First-principles data

LaNiBi (F-43m, cubic)
functional: r2SCAN
remark: signs depend on the cell's orientation
second-harmonic generation coefficient d14: -427 pm/V

BiTeI (P3m1)
functional: r2SCAN
remark: signs depend on the cell's orientation
second-harmonic generation coefficient d31: -51.9 pm/V
second-harmonic generation coefficient d22: -51.1 pm/V
second-harmonic generation coefficient d33: 3.77 pm/V

Ag4HgGe2S7 (Cc)
functional: r2SCAN
remark: signs depend on the cell's orientation
second-harmonic generation coefficient d33: -39.5 pm/V
second-harmonic generation coefficient d11: 39.3 pm/V
second-harmonic generation coefficient d12: -31.8 pm/V
second-harmonic generation coefficient d31: 28.2 pm/V
second-harmonic generation coefficient d32: -3.37 pm/V
second-harmonic generation coefficient d13: 1.88 pm/V

MgCdTe2 (Amm2, orthorhombic)
functional: r2SCAN
remark: signs depend on the cell's orientation
second-harmonic generation coefficient d32: -19.4 pm/V
second-harmonic generation coefficient d31: 18.9 pm/V
second-harmonic generation coefficient d33: -2.15 pm/V

LaCu2ScO2Se2 (P4mm, tetragonal)
functional: r2SCAN
remark: signs depend on the cell's orientation
second-harmonic generation coefficient d31: -27.9 pm/V
second-harmonic generation coefficient d33: -4.48 pm/V

SiTe (Cm)
functional: r2SCAN
remark: signs depend on the cell's orientation
second-harmonic generation coefficient d33: -794 pm/V
second-harmonic generation coefficient d13: 613 pm/V
second-harmonic generation coefficient d11: 465 pm/V
second-harmonic generation coefficient d31: -398 pm/V
second-harmonic generation coefficient d12: 43.4 pm/V
second-harmonic generation coefficient d32: -1.00 pm/V

Cu3POSe3 (Cm, monoclinic)
functional: r2SCAN
remark: signs depend on the cell's orientation
second-harmonic generation coefficient d13: 94.5 pm/V
second-harmonic generation coefficient d11: 57.3 pm/V
second-harmonic generation coefficient d32: 29.3 pm/V
second-harmonic generation coefficient d33: 19.0 pm/V
second-harmonic generation coefficient d31: 18.5 pm/V
second-harmonic generation coefficient d12: -4.14 pm/V

Sr2MgAsP (Cmc21, orthorhombic)
functional: r2SCAN
remark: signs depend on the cell's orientation
second-harmonic generation coefficient d32: -4.37 pm/V
second-harmonic generation coefficient d33: 1.08 pm/V
second-harmonic generation coefficient d31: -1.04 pm/V

Ba3GeO5 (P-43m, cubic)
functional: r2SCAN
remark: signs depend on the cell's orientation
second-harmonic generation coefficient d14: 6.05 pm/V

AgGaGeSe4 (I-4, tetragonal)
functional: r2SCAN
remark: signs depend on the cell's orientation
second-harmonic generation coefficient d14: -48.0 pm/V
second-harmonic generation coefficient d31: 6.55 pm/V

Sr10O(PO4)6 (P3, trigonal)
functional: r2SCAN
remark: signs depend on the cell's orientation
second-harmonic generation coefficient d33: 1.36 pm/V
second-harmonic generation coefficient d11: -0.87 pm/V
second-harmonic generation coefficient d22: 0.23 pm/V
second-harmonic generation coefficient d31: -0.03 pm/V

Lu3TaO7 (C2221, orthorhombic)
functional: r2SCAN
remark: signs depend on the cell's orientation
second-harmonic generation coefficient d14: -0.24 pm/V

Tl3TaS4 (I-43m, cubic)
functional: r2SCAN
remark: signs depend on the cell's orientation
second-harmonic generation coefficient d14: 8.27 pm/V

ZnInAlTeSe3 (P1, triclinic)
functional: r2SCAN
remark: signs depend on the cell's orientation
second-harmonic generation coefficient d12: 2.89 pm/V
second-harmonic generation coefficient d23: -1.20 pm/V
second-harmonic generation coefficient d16: 1.01 pm/V
second-harmonic generation coefficient d33: -0.98 pm/V

Na2PtSe2 (Cmc21, orthorhombic)
functional: r2SCAN
remark: signs depend on the cell's orientation
second-harmonic generation coefficient d31: 39.9 pm/V
second-harmonic generation coefficient d33: 14.2 pm/V
second-harmonic generation coefficient d32: -1.12 pm/V

Zn2TeSe (P-4m2, tetragonal)
functional: r2SCAN
remark: signs depend on the cell's orientation
second-harmonic generation coefficient d31: 34.6 pm/V

Cu4HfS4 (I-42m, tetragonal)
functional: r2SCAN
remark: signs depend on the cell's orientation
second-harmonic generation coefficient d14: -51.5 pm/V

LiBaB3S6 (Cc, monoclinic)
functional: r2SCAN
remark: signs depend on the cell's orientation
second-harmonic generation coefficient d12: 5.92 pm/V
second-harmonic generation coefficient d11: -4.54 pm/V
second-harmonic generation coefficient d32: -1.58 pm/V
second-harmonic generation coefficient d33: 1.22 pm/V
second-harmonic generation coefficient d13: 0.21 pm/V
second-harmonic generation coefficient d31: 0.04 pm/V

CaY2ZrO6 (R3, rhombohedral)
functional: r2SCAN
remark: signs depend on the cell's orientation
second-harmonic generation coefficient d11: 0.93 pm/V
second-harmonic generation coefficient d31: 0.33 pm/V
second-harmonic generation coefficient d22: -0.26 pm/V
second-harmonic generation coefficient d33: 0.17 pm/V

C5H4MgN2O5 (P21, monoclinic)
functional: r2SCAN
remark: signs depend on the cell's orientation
second-harmonic generation coefficient d23: -1.15 pm/V
second-harmonic generation coefficient d14: 1.08 pm/V
second-harmonic generation coefficient d16: 0.67 pm/V
second-harmonic generation coefficient d22: -0.55 pm/V

BaAgAuGeS4 (C2, monoclinic)
functional: r2SCAN
remark: signs depend on the cell's orientation
second-harmonic generation coefficient d23: -26.7 pm/V
second-harmonic generation coefficient d22: -10.1 pm/V
second-harmonic generation coefficient d16: 5.99 pm/V
second-harmonic generation coefficient d14: 0.38 pm/V

Mg3Al14O24 (Cm, monoclinic)
functional: r2SCAN
remark: signs depend on the cell's orientation
second-harmonic generation coefficient d32: 0.09 pm/V
second-harmonic generation coefficient d13: -0.08 pm/V
second-harmonic generation coefficient d11: 0.04 pm/V
second-harmonic generation coefficient d33: -0.04 pm/V
second-harmonic generation coefficient d12: -0.04 pm/V
second-harmonic generation coefficient d31: -0.03 pm/V

CaZn3O4 (Cm, monoclinic)
functional: r2SCAN
remark: signs depend on the cell's orientation
second-harmonic generation coefficient d31: 5.11 pm/V
second-harmonic generation coefficient d33: -4.51 pm/V
second-harmonic generation coefficient d11: 2.67 pm/V
second-harmonic generation coefficient d12: -2.46 pm/V
second-harmonic generation coefficient d13: 2.03 pm/V
second-harmonic generation coefficient d32: 1.68 pm/V

ZnTa2O6 (P321, trigonal)
functional: r2SCAN
remark: signs depend on the cell's orientation
second-harmonic generation coefficient d11: -0.22 pm/V